With r2SCAN meta-GGA, we obtain for the point defect Si_i in indium gallium zinc oxide (ZnInGaO4) in R3m (ordered model, q = +4) (remark: its structure depends on the supercell's size) a shortest Si–O interatomic distance of 1.65 Å, a distance from Si to each of its 2nd to 3rd closest O neighbors of 1.66 Å and a d(Si–O) for the 4th nearest O atom of 1.67 Å.